formula & space group & system & functional & density of states within about 0.4 eV of the Fermi energy [states/eV per atom] \\
\hline
rhombohedral C1 Pd1 Ta2 & R-3m & neutral interstitial N (N_i), 28-atom host supercell & vdW-DF-cx & 0.510 \\